DFT results

Crystal, Symmetry, Functional, Remark, Energy relative to the composition-weighted average of BaPb2Te3 and BaSn2Te3 in their P-3m1 forms [meV/atom]
Ba2SnPb3Te6, #8, BLYP, doubtful: it includes the strain energy of another functional's geometry, 0.384